Calculations on ZrTi3S4Se4 [Cm] with vdW-DF-C09 (remark: doubtful: it includes the strain energy of another functional's geometry) yield a mixing energy relative to ZrSSe and TiSSe in the P63mc structure of 16.55 meV atom⁻¹.

With rVV10, we obtain for Zr3TiS4Se4 [Cm] (remark: doubtful: the cell and its end members may not have kept one structure) a mixing energy relative to ZrSSe and TiSSe in the P63mc structure of 15.15 meV atom⁻¹.